* Hg0.1875Zn0.8125S/ZnS0.375Te0.625, (001) orientation, at the in-plane lattice constant of GaAs: HSE06 + spin-orbit coupling conduction band lineup (ZnS0.375Te0.625 measured from Hg0.1875Zn0.8125S) 0.650 eV, valence band lineup (Hg0.1875Zn0.8125S measured from ZnS0.375Te0.625) -1.17 eV, calculated energy gap of Hg0.1875Zn0.8125S 2.33 eV, calculated energy gap of ZnS0.375Te0.625 1.80 eV
* gallium antimonide/Cd0.8125Mg0.1875S0.4375Se0.5625, (110) orientation, at the in-plane lattice constant of GaSb: HSE06 + spin-orbit coupling (remark: this method failed a lab check: barrier for electrons) conduction band lineup (Cd0.8125Mg0.1875S0.4375Se0.5625 measured from GaSb) -0.577 eV
* InP/In0.5625Ga0.4375As on In0.5625Ga0.4375As(001): HSE06 + spin-orbit coupling conduction band lineup (In0.5625Ga0.4375As measured from InP) -0.330 eV, valence band lineup (InP measured from In0.5625Ga0.4375As) -0.439 eV, calculated energy gap of InP 1.37 eV, calculated energy gap of In0.5625Ga0.4375As 0.596 eV
* Si/Si0.40625Ge0.59375 on Si0.75Ge0.25(001): HSE06 + spin-orbit coupling conduction band lineup (Si0.40625Ge0.59375 measured from Si) 0.368 eV, valence band lineup (Si measured from Si0.40625Ge0.59375) -0.495 eV, calculated energy gap of Si 0.961 eV, calculated energy gap of Si0.40625Ge0.59375 0.834 eV
* GaAs0.25Sb0.75/Al0.6875Ga0.3125As0.4375Sb0.5625, (001) orientation, at the in-plane lattice constant of InAs0.6875P0.3125: HSE06 + spin-orbit coupling conduction band lineup (Al0.6875Ga0.3125As0.4375Sb0.5625 measured from GaAs0.25Sb0.75) 0.457 eV, valence band lineup (GaAs0.25Sb0.75 measured from Al0.6875Ga0.3125As0.4375Sb0.5625) 0.393 eV, calculated energy gap of GaAs0.25Sb0.75 0.517 eV, calculated energy gap of Al0.6875Ga0.3125As0.4375Sb0.5625 1.37 eV
* Al0.3125Ga0.6875As0.6875Sb0.3125/In0.625Ga0.375As, (001) orientation, at the in-plane lattice constant of InP: HSE06 + spin-orbit coupling conduction band lineup (In0.625Ga0.375As measured from Al0.3125Ga0.6875As0.6875Sb0.3125) -0.684 eV, valence band lineup (Al0.3125Ga0.6875As0.6875Sb0.3125 measured from In0.625Ga0.375As) 0.157 eV, calculated energy gap of Al0.3125Ga0.6875As0.6875Sb0.3125 1.06 eV, calculated energy gap of In0.625Ga0.375As 0.536 eV
* gallium nitride/In0.25Ga0.75N, (10−10) orientation, at the in-plane lattice constant of GaN: HSE06 + spin-orbit coupling conduction band lineup (In0.25Ga0.75N measured from GaN) -0.589 eV, calculated energy gap of GaN 3.22 eV, calculated energy gap of In0.25Ga0.75N 2.43 eV
* In0.0625Ga0.9375As/In0.1875Ga0.8125As, (001) orientation, at the in-plane lattice constant of GaAs: HSE06 + spin-orbit coupling conduction band lineup (In0.1875Ga0.8125As measured from In0.0625Ga0.9375As) -0.108 eV, valence band lineup (In0.0625Ga0.9375As measured from In0.1875Ga0.8125As) -0.0486 eV, calculated energy gap of In0.0625Ga0.9375As 1.19 eV, calculated energy gap of In0.1875Ga0.8125As 1.03 eV
* NaTa0.75Nb0.25O3/Ba0.5Ca0.5Sn0.75Ge0.25O3, (001) orientation, at the in-plane lattice constant of NaTa0.75Nb0.25O3: a dielectric-dependent hybrid + spin-orbit coupling (remark: this method failed a lab check: barrier for electrons) conduction band lineup (Ba0.5Ca0.5Sn0.75Ge0.25O3 measured from NaTa0.75Nb0.25O3) -0.227 eV
* InAs0.875Sb0.125/InAs0.1875P0.5Sb0.3125, (001) orientation, at the in-plane lattice constant of InAs0.875Sb0.125: HSE06 + spin-orbit coupling conduction band lineup (InAs0.1875P0.5Sb0.3125 measured from InAs0.875Sb0.125) 0.332 eV, valence band lineup (InAs0.875Sb0.125 measured from InAs0.1875P0.5Sb0.3125) 0.0257 eV, calculated energy gap of InAs0.875Sb0.125 0.130 eV, calculated energy gap of InAs0.1875P0.5Sb0.3125 0.488 eV
* In0.3125Ga0.6875As/In0.375Al0.5625Ga0.0625As on InP(001): HSE06 + spin-orbit coupling conduction band lineup (In0.375Al0.5625Ga0.0625As measured from In0.3125Ga0.6875As) 0.559 eV, valence band lineup (In0.3125Ga0.6875As measured from In0.375Al0.5625Ga0.0625As) 0.332 eV, calculated energy gap of In0.3125Ga0.6875As 0.589 eV, calculated energy gap of In0.375Al0.5625Ga0.0625As 1.48 eV
* gallium arsenide/In0.4375Al0.5Ga0.0625As, (001) orientation, at the in-plane lattice constant of GaAs: HSE06 + spin-orbit coupling conduction band lineup (In0.4375Al0.5Ga0.0625As measured from GaAs) 0.0991 eV, valence band lineup (GaAs measured from In0.4375Al0.5Ga0.0625As) 0.140 eV, calculated energy gap of GaAs 1.30 eV, calculated energy gap of In0.4375Al0.5Ga0.0625As 1.54 eV